According to r²SCAN, O-site F in amorphous In-Ga mixed oxide ([In]:[Ga] = 1:2) (at an O site originally bonded to Ga at 1.87 Å, Ga at 1.88 Å, Ga at 2.04 Å) (remark: a learned potential made the glass; not checked against measurements; one site in one model) has a trap depth Ec − Et (+1/−1) of -0.86 eV.

At the LAK on r2SCAN geometries level, an O atom (bonded to 3 In and 1 Zn; 2.82 Å from the defect) at an O vacancy holding one H (charge +1; as H on metal; the missing O was bonded to 1 In and 3 Zn; nearest metals Zn at 1.7 Å, In at 2.2 Å, Zn at 2.4 Å, Zn at 2.5 Å and In at 3.3 Å) in amorphous In-Zn oxide (In:Zn = 1:1) (remark: such values missed their lab check; a learned potential made the glass) shows a nuclear quadrupole coupling constant C_Q of ¹⁷O of 2.25 MHz.